Calculations on TiSn3SSe7 (#156) with r2SCAN+D3(BJ) yield a computed VBM–CBM gap of 0.34 eV.